formula  case  functional  remark  result
amorphous SiO2 with 4.1 OH per nm²  bis(acetylacetonato)dicarbonylruthenium adsorbed on a full inhibitor layer of bis(dimethylamino)dimethylsilane (bound by SiMe2(NMe2)2 + H* → SiC4H12N* + C2H7N; 2.1 per nm²), less one molecule per cell,, 1.45 nm² cell  transition-state theory on HSE06-D3(BJ)//r2SCAN+rVV10  not checked against measurements; one patch of a glass that a learned potential made; the reference layer relaxed to a lower form; the slab has a lower form; with estimated vibrations  Arrhenius activation energy Ea,des for desorption of the intact molecule, T = 250 °C 1.07 eV; log10 of the rate constant for non-dissociative desorption in s⁻¹ at 150 °C 5.9; log10 of the rate constant for non-dissociative desorption in s⁻¹ at 250 °C 8.4; log10 of the rate constant for non-dissociative desorption in s⁻¹ at 350 °C 10.0
a-Al₂O₃ slab with 7.2 surface OH per nm²  butylsilane adsorbed, 1.11 nm² cell  transition-state theory on r2SCAN+rVV10  not checked against measurements; includes a surface proton's move; one patch of a glass that a learned potential made; the slab has a lower form  Arrhenius activation energy Ea,des for desorption of the intact molecule, T = 250 °C 0.66 eV; log10 A (s⁻¹), molecular desorption, 250 °C 17.6; log10 of the rate constant for non-dissociative desorption in s⁻¹ at 150 °C 9.7; log10 of the rate constant for non-dissociative desorption in s⁻¹ at 250 °C 11.2; log10 of the rate constant for non-dissociative desorption in s⁻¹ at 350 °C 12.2; log10 of the rate constant for non-dissociative desorption in s⁻¹ at 450 °C 12.9